First-principles data

Task: estimate the PBEsol+DMFT result for monoclinic FeCd4OTe2Se2 (C2, no. 5).
Answer: largest persistent d-electron local moment in the paramagnet 3.283 μB and max. instantaneous d moment 3.350 μB

Q: What does PBEsol+DMFT give for Fe2Si (P4/mmm)?
A: The largest persistent d-electron local moment in the paramagnet is 2.237 μB and the max. instantaneous d moment is 2.558 μB.

Q: What does PBEsol+DMFT give for Mn incorporated on the Ge sublattice (Mn_Ge) in tetragonal molybdenum digermanide (5.56% Mn)?
A: The largest persistent d-electron local moment in the paramagnet is 3.554 μB and the max. instantaneous d moment is 3.716 μB.

Task: estimate the PBEsol+DMFT result for orthorhombic NiInO3 (Pnma, no. 62).
Answer: largest persistent d-electron local moment in the paramagnet 0.696 μB, max. instantaneous d moment 1.393 μB and QP mass enhancement 2.819

Task: estimate the PBEsol+DMFT result for rhombohedral PdMnS2 (R-3m, no. 166).
Answer: largest persistent d-electron local moment in the paramagnet 2.084 μB and max. instantaneous d moment 2.618 μB

Q: What does PBEsol+DMFT give for cubic Co2Ta (Fd-3m, no. 227)?
A: The largest persistent d-electron local moment in the paramagnet is 0.228 μB and the max. instantaneous d moment is 1.477 μB.

Q: What does PBEsol+DMFT give for Mn incorporated on the Ni sublattice (Mn_Ni) in cubic Al2NiW (Fm-3m, no. 225) (25% Mn)?
A: The largest persistent d-electron local moment in the paramagnet is 2.908 μB and the max. instantaneous d moment is 3.166 μB.

Q: What does PBEsol+DMFT give for the triclinic Ni2SeTe2 (1 0 0) surface (P-1, no. 2) (10.9 Å film)?
A: The largest persistent d-electron local moment in the paramagnet is 0.120 μB, the max. instantaneous d moment is 1.026 μB and the QP mass enhancement is 1.240.

Task: estimate the PBEsol+DMFT result for the rhombohedral Al2Ga2Co3 (0001) surface (R-3m, no. 166) (12.8 Å film).
Answer: largest persistent d-electron local moment in the paramagnet 0.197 μB, max. instantaneous d moment 1.349 μB and QP mass enhancement 1.330

Q: What does PBEsol+DMFT give for a neutral Mo monovacancy (V_Mo) in tetragonal PtCrMo2N (P4/mmm, no. 123) (30-atom cell)?
A: The largest persistent d-electron local moment in the paramagnet is 1.593 μB and the max. instantaneous d moment is 2.556 μB.

Task: estimate the PBEsol+DMFT result for Fe incorporated on the vanadium sublattice (Fe_V) in 1T-vanadium disulfide (P-3m1, no. 164) (11.1% Fe).
Answer: largest persistent d-electron local moment in the paramagnet 0.624 μB and max. instantaneous d moment 1.860 μB

Task: estimate the PBEsol+DMFT result for the tetragonal CoIr4 (1 1 0) surface (I4/m, no. 87) (8.4 Å film).
Answer: largest persistent d-electron local moment in the paramagnet 0.627 μB, max. instantaneous d moment 1.600 μB and QP mass enhancement 1.306

Q: What does PBEsol+DMFT give for tetragonal Pd2W (I4/mmm, no. 139)?
A: The largest persistent d-electron local moment in the paramagnet is 0.017 μB and the max. instantaneous d moment is 0.758 μB.

Q: What does PBEsol+DMFT give for a neutral C-on-S antisite defect (C_S) in hexagonal ZnV4C2S (P-6m2, no. 187) (32-atom cell)?
A: The largest persistent d-electron local moment in the paramagnet is 0.145 μB and the max. instantaneous d moment is 1.813 μB.

Task: estimate the PBEsol+DMFT result for the tetragonal NiBa2O4 (0 0 1) surface (I4/mmm, no. 139) (19.3 Å film).
Answer: largest persistent d-electron local moment in the paramagnet 0.198 μB, max. instantaneous d moment 1.240 μB and QP mass enhancement 1.234

Q: What does PBEsol+DMFT give for the orthorhombic VTiO4 (0 1 0) surface (Pmc2_1, no. 26) (8.7 Å film)?
A: The largest persistent d-electron local moment in the paramagnet is 0.966 μB and the max. instantaneous d moment is 1.584 μB.

Q: What does PBEsol+DMFT give for the NiAs-type cobalt(II) sulfide (10-10) surface (8.6 Å film)?
A: The largest persistent d-electron local moment in the paramagnet is 0.333 μB, the max. instantaneous d moment is 1.462 μB and the QP mass enhancement is 1.560.

Q: What does PBEsol+DMFT give for Ir incorporated on the Rh sublattice (Ir_Rh) in rhombohedral RhScSr3O6 (R-3c, no. 167) (1 in 4)?
A: The largest persistent d-electron local moment in the paramagnet is 0.006 μB and the max. instantaneous d moment is 1.055 μB.

Task: estimate the PBEsol+DMFT result for rhombohedral Fe3Ge2 (R-3m, no. 166).
Answer: largest persistent d-electron local moment in the paramagnet 1.145 μB, max. instantaneous d moment 2.012 μB and QP mass enhancement 2.752

Task: estimate the PBEsol+DMFT result for a neutral Co monovacancy (V_Co) (14-fold site) in trigonal CoPtGe (P3m1, no. 156) (36-atom cell).
Answer: largest persistent d-electron local moment in the paramagnet 0.439 μB and max. instantaneous d moment 1.481 μB

Task: estimate the PBEsol+DMFT result for GeTiTe3 (R-3).
Answer: largest persistent d-electron local moment in the paramagnet 0.534 μB, max. instantaneous d moment 1.610 μB and QP mass enhancement 1.542

Q: What does PBEsol+DMFT give for the (0001) surface of Co2AgSn4 (R-3m) (9.0 Å film)?
A: The largest persistent d-electron local moment in the paramagnet is 0.190 μB, the max. instantaneous d moment is 1.399 μB and the QP mass enhancement is 1.286.

Q: What does PBEsol+DMFT give for the tetragonal CuPtCo (1 1 0) surface (P4mm, no. 99) (5.7 Å film)?
A: The largest persistent d-electron local moment in the paramagnet is 1.721 μB, the max. instantaneous d moment is 1.947 μB and the QP mass enhancement is 4.364.

Task: estimate the PBEsol+DMFT result for the orthorhombic gadolinium manganite (0 0 1) surface (10.6 Å film) (remark: not the ground state).
Answer: largest persistent d-electron local moment in the paramagnet 3.876 μB and max. instantaneous d moment 3.969 μB

Task: estimate the PBEsol+DMFT result for Ni substituting for Si in CdI2-type SiS2 (P-3m1) (1 in 9).
Answer: largest persistent d-electron local moment in the paramagnet 0.031 μB and max. instantaneous d moment 1.029 μB

Task: estimate the PBEsol+DMFT result for V substituting for Mo (next to 2 N) in Ta3Mo3CN3 (P4mm) (1 in 12).
Answer: largest persistent d-electron local moment in the paramagnet 0.365 μB and max. instantaneous d moment 1.825 μB

Q: What does PBEsol+DMFT give for the tetragonal Mo2WO6 (1 0 0) surface (P4_2/mnm, no. 136) (9.8 Å film)?
A: The largest persistent d-electron local moment in the paramagnet is 0.447 μB, the max. instantaneous d moment is 1.713 μB and the QP mass enhancement is 1.330.

Task: estimate the PBEsol+DMFT result for W incorporated on the Mo sublattice (W_Mo) in cubic GaMo4S8 (F-43m, no. 216) (25% W).
Answer: largest persistent d-electron local moment in the paramagnet 0.238 μB and max. instantaneous d moment 1.697 μB

Q: What does PBEsol+DMFT give for the orthorhombic Pt2TiZrSi2 (0 1 0) surface (Pmc2_1, no. 26) (14.9 Å film)?
A: The largest persistent d-electron local moment in the paramagnet is 0.237 μB, the max. instantaneous d moment is 1.638 μB and the QP mass enhancement is 1.097.

Task: estimate the PBEsol+DMFT result for the tetragonal Fe2Ge (1 1 0) surface (I4/mmm, no. 139) (10.8 Å film).
Answer: largest persistent d-electron local moment in the paramagnet 2.047 μB and max. instantaneous d moment 2.485 μB

Q: What does PBEsol+DMFT give for Mo substituting for Cr in CrAl3 (I4/mmm) (1 in 8)?
A: The largest persistent d-electron local moment in the paramagnet is 1.925 μB and the max. instantaneous d moment is 2.604 μB.

Q: What does PBEsol+DMFT give for cubic potassium copper fluoride?
A: The largest persistent d-electron local moment in the paramagnet is 0.957 μB and the max. instantaneous d moment is 0.979 μB.